Calculated properties

| Formula | Case | Method | Remark | Total electron-impact ionization cross section at 200 eV [Å²] | Total electron-impact ionization cross section at 500 eV [Å²] | Total electron-impact ionization cross section at 1000 eV [Å²] |
|---|---|---|---|---|---|---|
| gaseous ZrF4(NCMe) | name: (acetonitrile)tetrafluorozirconium | binary-encounter-Bethe (BEB) theory on G0W0 levels//ωB97X-D3(BJ) | not checked against measurements | 12.9 | 8.25 | 5.19 |
| gaseous ReO3Cl | name: chlorotrioxorhenium | binary-encounter-Bethe (BEB) theory on G0W0 levels//ωB97X-D3(BJ) | not checked against measurements | 9.75 | 6.04 | 3.74 |
| gaseous AlF3(C2H4) | name: (ethylene)trifluoroaluminium | binary-encounter-Bethe (BEB) theory on G0W0 levels//ωB97X-D3(BJ) | not checked against measurements | 9.10 | 5.76 | 3.60 |
| gaseous IrF6 | name: iridium hexafluoride | binary-encounter-Bethe (BEB) theory on G0W0 levels//ωB97X-D3(BJ) | not checked against measurements | 10.7 | 7.19 | 4.61 |